Q: What does PBEsol+DMFT give for a (11-20)-oriented Ru2Ir2Co surface in R3m, no. 160 (5.3 Å film)?
A: The calculated electronic band gap is 0.00 eV.

Q: What does rev-vdW-DF2 give for the (010) surface of Ni2AlP in P21/c (8.2 Å film)?
A: The calculated electronic band gap is 0.00 eV.

Q: What does HSE06 give for VHf2Se4S2 in C2/m, no. 12 (remark: doubtful)?
A: The calculated electronic band gap is 0.26 eV.

Task: estimate the HSEsol result for a (100)-oriented Sc2Se2Te surface in Immm, no. 71 (3.9 Å film).
Answer: calculated electronic band gap 1.99 eV

Task: estimate the HSE06 result for the (100) surface of β-MoB in Cmcm (4.7 Å film).
Answer: calculated electronic band gap 0.00 eV
In the lab, bulk MoB (β, Cmcm) shows a band gap of 0 eV (metallic, no gap).

Task: estimate the PBEsol+SOC result for IrCo2Pt in P4/nmm, no. 129.
Answer: calculated electronic band gap 0.00 eV

Task: estimate the HSE06 result for a (100)-oriented Rb2MgCl2I2 surface in I4/mmm, no. 139 (5.1 Å film).
Answer: calculated electronic band gap 4.58 eV

Q: What does TASK give for a (100)-oriented MgAg2SiTe4 surface in I-42m, no. 121 (12.6 Å film)?
A: The calculated electronic band gap is 1.32 eV.

Task: estimate the HSE06 result for MgP2 in Pna21.
Answer: calculated electronic band gap 2.07 eV

Q: What does rVV10 give for a 2D sheet of Mn2GeI6 in P-31m, no. 162 (2 layers) (remark: not the ground state)?
A: The calculated electronic band gap is 1.44 eV.

Q: What does r2SCAN give for a (110)-oriented RhCo2Al3 surface in P4/mmm, no. 123 (6.1 Å film)?
A: The calculated electronic band gap is 0.00 eV.

Task: estimate the HSEsol result for a (010)-oriented BeZnSe2 surface in Pmn21, no. 31 (7.6 Å film).
Answer: calculated electronic band gap 3.53 eV